TM predicts that a neutral Ni vacancy (site 2 of 3) in PdNi3Se6 in R3 (30-atom cell) has an electronic density of states near the Fermi level (within about 0.4 eV) of 0.594 states/eV per atom.

HSE06 predicts that Pt incorporated on the Ni sublattice (Pt$_{\mathrm{Ni}}$) in Ir$_{2}$CoNi in #139 (1-in-8 replacement) (remark: doubtful: the cell isn't fully relaxed) has an electronic density of states near the Fermi level (within about 0.4 eV) of 0.485 states/eV per atom, a spin polarization ratio near the Fermi energy of -15.71 %, a net magnetic moment of the simulation cell (spin only) of 40.7 μ_B and a largest local spin magnetic moment μ$_{spin}$ of 2.421 μ_B.

HSE06+D3(BJ) gives TaMo$_{3}$SSe$_{7}$ in #156 an electronic density of states near the Fermi level (within about 0.4 eV) of 0.157 states/eV per atom.

HSE06 predicts that Au incorporated on the Ag sublattice (Au$_{\mathrm{Ag}}$) in Ca$_{2}$Pd$_{3}$AgAs$_{4}$ in #115 (1-in-4 replacement) has an electronic density of states near the Fermi level (within about 0.4 eV) of 0.288 states/eV per atom.

r2SCAN+SOC gives Ba substituting for Sr in SrRhAs in P63/mmc (1 in 8) an electronic density of states near the Fermi level (within about 0.4 eV) of 0.769 states/eV per atom.

MS-PBEl predicts that CaCuAsF in #129 has an electronic density of states near the Fermi level (within about 0.4 eV) of 0.356 states/eV per atom.

HSE06 predicts that Fe$_{2}$Pt$_{2}$Ni$_{3}$ in #12 (remark: doubtful: the run may have ended in a false, metastable or unconverged electronic or spin state) has an electronic density of states near the Fermi level (within about 0.4 eV) of 0.497 states/eV per atom, a spin polarization ratio near the Fermi energy of -48.71 % and a largest local spin magnetic moment μ$_{spin}$ of 3.339 μ_B.

WC predicts that Sc$_{4}$Pd$_{3}$Zn in #123 has an electronic density of states near the Fermi level (within about 0.4 eV) of 0.753 states/eV per atom.